First-principles data

Task: estimate the DD-r2SCAN result for a substitutional carbon impurity at the oxygen site (CO) in HfO2 in Pca2_1, no. 29 (oxygen site having 4 hafnium neighbours, mean distance 2.18 Å, excess of spin-up over spin-down worth 0 μB at charge +2 and 1 μB at charge +1, charge +1 relaxed to a metastable form) (remark: it has rearranged away from the named sites; such values missed their lab check).
Answer: vertical luminescence energy for conduction-band electron capture, initial defect charge +2 0.79 eV, vertical electron photoionization energy of the defect in charge state +1 3.20 eV, vertical PL energy, valence band hole captured by the defect at q = +1 3.68 eV and vertical photoionization energy for hole emission from charge state +2 6.08 eV

Q: What does HISS give for the vacancy–nitrogen complex (VIn–NO) in bixbyite In2O3 (In sublattice position coordinated by 6 O atoms, mean separation 2.19 Å, total spin magnetization 0 μB (charge state +2), 1 μB (charge state +1)) (remark: it has rearranged away from the named sites; one charge is never the lowest (negative U); the host also self-traps holes; such values missed their lab check)?
A: The vertical PL energy, valence band hole captured by the defect at q = +1 is 1.15 eV.